Calculated properties

When BaNiCuSi in P-6m2, #187 is calculated with r²SCAN, the plasma frequency is 4.63 eV, the √⟨v_F²⟩ is 5.53 ×10⁵ m/s, the ρ0λ product is 14.6 ×10⁻¹⁶ Ω m², the lowest free-carrier plasma energy is 1.68 eV, the ωp,max is 5.54 eV and the electrical resistivity times electron mean free path (ρ·λ) for transport along the best axis is 10.4 ×10⁻¹⁶ Ω m².